Calculations on interstitial-site O at the 64° asymmetric boundary joining (8 -9 1 12) and (3 2 -5 -18) grain surfaces in Ru (hcp) (site ranked 116 of 159 from the most stable by a learned potential, 0.8 solute atoms per nm²) with r2SCAN yield a minimum O-Ru distance of 1.91 angstrom, an oxygen solute charge by Bader partitioning of -0.98 e and a Voronoi atomic volume at the oxygen solute of 10.1 Å³.